Calculated properties

Al3Mo2V2 (R-3m), substitutional tungsten impurity at the molybdenum site, sublattice concentration 1/8 by optB88-vdW (remark: doubtful: it includes the strain energy of another functional's geometry) -> substitution energy 0.32 eV
AlGa2PAs2 (C2), substitutional germanium impurity at the gallium site (next to 3 As and 1 P), sublattice concentration 1/12 by r2SCAN+SOC (remark: doubtful: it includes the strain energy of another functional's geometry) -> substitution energy 1.73 eV
Mg2ZnO3 (P42/mmc), Hg substituting for Zn, 1 in 8 by r2SCAN -> substitution energy 2.96 eV
monoclinic CaGe2O5, substitutional carbon impurity at the germanium site (6-fold site), sublattice concentration 1/8 by r2SCAN (remark: doubtful) -> substitution energy 4.70 eV
Cu2CaSr2 (P4/mbm), substitutional cadmium impurity at the calcium site, sublattice concentration 1/6 by WC (remark: doubtful: it includes the strain energy of another functional's geometry) -> substitution energy -0.25 eV
ZrCaSi2O7 (C2), substitutional antimony impurity at the silicon site, sublattice concentration 1/6 by AM05 (remark: doubtful: it includes the strain energy of another functional's geometry) -> substitution energy 6.33 eV
MoZr4HfN6 (P3m1), substitutional carbon impurity at the nitrogen site (site 4 of 6), sublattice concentration 1/24 by vdW-DF2 (remark: doubtful: it includes the strain energy of another functional's geometry) -> substitution energy 1.62 eV
Ta3Ru (Fm-3m), Ag substituting for Ru, 1 in 8 by vdW-DF3-opt1 (remark: doubtful: it includes the strain energy of another functional's geometry) -> substitution energy 2.28 eV
ZnPd2Pt5 (Pbam), substitutional silver impurity at the palladium site, sublattice concentration 1/8 by HSE06 -> substitution energy 0.36 eV
AlCuAg2Se4 (I-4), substitutional cobalt impurity at the copper site, sublattice concentration 1/4 by PBEsol -> substitution energy 0.04 eV
Y2TaPt4Ge3 (C222), Au substituting for Pt (site 3 of 3), 1 in 12 by PET-OMat-S (machine-learned potential) -> substitution energy 1.34 eV
TaCuRb2Se4 (P-1), substitutional zinc impurity at the copper site, sublattice concentration 1/4 by PBEsol (remark: doubtful: it relaxed to a cell whose proportions differ from the given one's by over 8%) -> substitution energy 0.99 eV
AlCo2Si (Fm-3m), substitutional gallium impurity at the silicon site, sublattice concentration 1/8 by optPBE-vdW (remark: doubtful: it includes the strain energy of another functional's geometry) -> substitution energy 0.27 eV
GaCd2CuTe4 (I-42m), substitutional zinc impurity at the cadmium site, sublattice concentration 1/8 by LDA (remark: doubtful: it includes the strain energy of another functional's geometry) -> substitution energy 0.02 eV
Bi4Pt3Te2 (P31m), substitutional bromine impurity at the tellurium site, sublattice concentration 1/6 by r2SCAN+SOC (remark: doubtful: it includes the strain energy of another functional's geometry) -> substitution energy 0.29 eV
MgV4AlC2 (P-6m2), Tl substituting for Al, 1 in 4 by PBEsol -> substitution energy 1.21 eV
SnGe3Si10 (R3m), P substituting for Si (site 7 of 10), 1 in 30 by PET-OMAD-S (machine-learned potential) -> substitution energy 0.27 eV
Sn2CuAu (P-1), substitutional indium impurity at the gold site (site 1 of 2), sublattice concentration 1/6 by PET-OMAD-S (machine-learned potential) -> substitution energy 0.87 eV
Zn2SeTe (P3m1), substitutional antimony impurity at the zinc site (next to 1 Se and 3 Te), sublattice concentration 1/18 by r2SCAN (remark: doubtful) -> substitution energy 3.34 eV
InZnRbAs2 (C2/m), substitutional copper impurity at the zinc site, sublattice concentration 1/6 by PBEsol (remark: doubtful) -> substitution energy 0.59 eV
W2Ba3O9 (R-3c), substitutional tellurium impurity at the tungsten site, sublattice concentration 1/4 by HSE06 -> substitution energy 4.99 eV
niobium trisulphide-I (P-1), substitutional vanadium impurity at the niobium site (site 1 of 2), sublattice concentration 1/8 by LDA (remark: doubtful: it includes the strain energy of another functional's geometry) -> substitution energy 0.74 eV
Tl2PdF6 (Fm-3m), substitutional tin impurity at the thallium site, sublattice concentration 1/8 by r2SCAN -> substitution energy -0.26 eV
Pb3SSeTe (P3m1), As substituting for Se (site 2 of 2), 1 in 6 by LDA (remark: doubtful: it includes the strain energy of another functional's geometry) -> substitution energy 1.44 eV